Calculated properties

Calculations on a neutral tin-on-germanium antisite defect (Sn_{Ge}) in SnGeTe3 (P-31m, no. 162) (30-atom supercell) with r2SCAN+rVV10 yield a mean density of states in a window of roughly ±0.4 eV centred on EF of 0.320 states/eV per atom.

With vdW-DF-C09, we obtain for LaAg8Cu4 (C2/m, no. 12) a mean density of states in a window of roughly ±0.4 eV centred on EF of 0.356 states/eV per atom.

Calculations on germanium incorporated on the aluminum sublattice (Ge_{Al}) (site 1 of 3) in TiAl5 (C2/m, no. 12) (1/30 substitution) with DFT-HSE06 yield a mean density of states in a window of roughly ±0.4 eV centred on EF of 0.463 states/eV per atom.

With DFT-r2SCAN, we obtain for lanthanum incorporated on the titanium sublattice (La_{Ti}) in C15 TiCo2 (Fd-3m, no. 227) (1/8 substitution) a mean density of states in a window of roughly ±0.4 eV centred on EF of 1.294 states/eV per atom.

With MS-PBEl, we obtain for Ni2Ge (P63/mmc, no. 194) a mean density of states in a window of roughly ±0.4 eV centred on EF of 0.559 states/eV per atom.

With DFT-PBEsol, we obtain for WRuNi2 (I-4m2) a mean density of states in a window of roughly ±0.4 eV centred on EF of 0.988 states/eV per atom.

With r2SCAN+SOC, we obtain for bismuth incorporated on the antimony sublattice (Bi_{Sb}) in Ca5Sb3 (P63/mcm, no. 193) (1/12 substitution) a mean density of states in a window of roughly ±0.4 eV centred on EF of 0.264 states/eV per atom.

Calculations on Ba2Sr3InGa5 (P-6m2, no. 187) with DFT-r2SCAN yield a mean density of states in a window of roughly ±0.4 eV centred on EF of 0.551 states/eV per atom.